First-principles data

TaVNb<sub>2</sub>O<sub>10</sub> [No. 6] / HSE06 (remark: doubtful: it includes the strain energy of another functional's geometry) / ΔH<sub>mix</sub> relative to TaNbO<sub>5</sub> (Pmc21) and VNbO<sub>5</sub> (Pmc21) 4.719 meV/atom